Simulation summary

Q: What does HSE06 on r2SCAN geometries give for an O atom (bonded to 1 In and 2 Ga; 1.86 Å from the defect) at interstitial H (charge +1; as a hydroxyl; nearest metals Ga at 2.4 Å, Ga at 2.6 Å, In at 2.7 Å, In at 2.8 Å and In at 2.8 Å) in InGaZnO$_4$ (amorphous) (remark: such values missed their lab check; a learned potential made the glass)?
A: The ¹⁷O NMR quadrupolar coupling parameter C_Q is 5.14 MHz.

Q: What does LAK on r2SCAN geometries give for an O atom (bonded to 1 In and 2 Ga; 2.67 Å from the defect) at an O vacancy (charge +2; the missing O was bonded to 2 In and 1 Ga; nearest metals In at 2.3 Å, In at 2.4 Å, Ga at 2.6 Å, Zn at 3.4 Å and Ga at 3.5 Å) in In-Ga-Zn oxide (amorphous, 3:1:2 metal atomic ratio) (remark: such values missed their lab check; a learned potential made the glass)?
A: The ¹⁷O NMR quadrupolar coupling parameter C_Q is 3.02 MHz.

Task: estimate the HSE06 on r2SCAN geometries result for an O atom (bonded to 2 In and 1 Zn; 2.58 Å from the defect) at interstitial H (charge -1; as H on metal; nearest metals In at 1.8 Å, Zn at 1.9 Å, In at 2.3 Å, Ga at 2.5 Å and Zn at 3.4 Å) in In-Ga-Zn oxide (amorphous, 5:1:3 metal atomic ratio) (remark: such values missed their lab check; a learned potential made the glass; usually not the lowest form at this charge).
Answer: ¹⁷O NMR quadrupolar coupling parameter C_Q 5.41 MHz